PbV4O12 (No. 60), (0 0 1) face
functional: DFT (r2SCAN)
remark: perhaps lowered by a distortion
γ_surf: 0.18 J m-2

scandium monocarbide (No. 59)
functional: r2SCAN, harmonic
r2SCAN wavenumber of the lowest Γ-point optical phonon (negative when imaginary): 180 cm-1
highest Γ-point phonon frequency without LO-TO splitting (r2SCAN): 795 cm-1
minimum r2SCAN phonon frequency at cell-doubling zone-boundary points (negative if imaginary): 119 cm-1
wavenumber of the largest imaginary mode at the r²SCAN level (written as negative, 0 if absent): 0 cm-1
maximum phonon frequency (r2SCAN): 802 cm-1
mean phonon wavenumber at the r²SCAN level: 377 cm-1

Y4BS3 (No. 139), (1 0 0) face
functional: DFT-PBEsol
electron work function: 2.96 eV

AgInGa2As2S2 (No. 25)
functional: hybrid DFT (HSE06)
E_f: -0.49 eV per atom

SrRu2O6 (P-31m)
functional: Meep, on r2SCAN with the gap of HSE06
WGP extinction ratio at 365 nm: 14.4 dB
wire grid polarizer transmission (365 nm): 62 %

BiInGe2Te6 (No. 146)
functional: hybrid DFT (HSE06)
calculated direct band gap: 1.59 eV

Li2MgGe2Te2Se2 (No. 166)
functional: r2SCAN+rVV10
atomic volume: 22.7 Å³/atom

Y2NiRh (No. 225), spin-orbit: if heavy
functional: DFT (r2SCAN)
phonon-limited resistivity at 300 K along the most conductive direction (r2SCAN, with any spin-orbit correction): 7.84 uOhm cm
maximum-to-minimum directional resistivity ratio from r2SCAN with any spin-orbit coupling correction: 1.00
electrical resistivity due to phonon scattering at 77 K in the Ziman approximation, using r2SCAN with any correction for spin-orbit interaction: 1.54 uOhm cm
temperature coefficient of the phonon-limited resistivity at 300 K (r2SCAN, with any spin-orbit correction): 0.347 % per K
r2SCAN Drude scattering time τ of electrons at 300 K, including any SOC correction: 19.3 fs
plasma frequency ω_p (r²SCAN, with any spin-orbit correction): 5.69 eV

Ba3Pr4P5 (No. 164)
functional: r2SCAN+rVV10
volumetric mass density: 4.63 g cm⁻³
energy relative to competing phases: 37 meV/atom
DOS(E_F): 0.13 per eV per atom

Ba2PbTi4SnO12 (Pmm2)
functional: DFT (r2SCAN)
net magnetization: 0.00 μB/atom

WC-type molybdenum monophosphide
functional: DFT-PBEsol
electrical resistivity of a square nanowire 8 nm wide at 300 K: 16.4 uOhm cm

Rb2ZnSiTe4 (No. 121), (1 0 0) face
functional: DFT (r2SCAN)
γ_surf: 0.21 J m-2

calcium polonide (No. 194), temperature: 900, bands: hse06, carriers: electrons, doping: 19
functional: AMSET without the carriers' screening of phonons (r2SCAN's bands fitted to HSE06's, with spin-orbit coupling)
electron mobility at 900 K (AMSET): 13 cm²/(V s)
second-best-axis μ_n at 900 K computed with AMSET: 16 cm²/(V s)
polar optical phonon (POP) fraction of intrinsic electron scattering at 900 K: 96 %
intrinsic electron–polar-phonon scattering rate at 900 K: 298.1 per ps
electron mobility at n = 10¹⁹ cm⁻³ and 900 K (AMSET): 12 cm²/(V s)
electrical conductivity at an electron concentration of 10¹⁹ cm⁻³ and 900 K (AMSET): 20 S/cm

Ca5Hg6O11 (Cmcm)
functional: r2SCAN0
calculated energy gap: 4.79 eV

VBO4 (I41/amd), carriers: holes
functional: PBEsol, with HSE06's band energies
μ_p along the axis of maximum hole mobility, from full matrix elements: 63 cm²/(V s)
hole mobility perpendicular to the c axis in a tetragonal, trigonal or hexagonal crystal: 63 cm²/(V s)
μ_p ∥ c (uniaxial crystal): 22 cm²/(V s)
weighted hole mobility μ(m*_DOS/m_e)^(3/2): 280 cm²/(V s)
hole transport relaxation time τ_h: 54 fs
p-type Seebeck coefficient magnitude predicted by that model for 10¹⁸ carriers/cm³: 570 uV/K

HgWS2 (No. 164)
functional: r2SCAN+rVV10
E_f: -0.67 eV per atom